{"formula": "a free-standing (100) film of 8 cation layers cut from tetragonal (P42/nmc) ZrO2", "case": "indexed on a 3.6 × 3.6 × 5.2 Å cell, with 2 × (O replaced by 2 F) on each face per 37 Å² cell", "xc": "r2SCAN+rVV10", "remark": "not checked against measurements", "surface energy (mean of both faces, relative to the crystal and free HF and H2O at 0 K) [J/m²]": -0.31, "energy relative to the bulk monoclinic (P21/c) phase and free HF and H2O at 0 K [meV per cation]": -30.0, "energy of the crystal that it was cut from relative to the bulk monoclinic (P21/c) phase [meV per cation]": 60.9, "magnitude of the difference between its faces' vacuum levels [eV]": 0.00}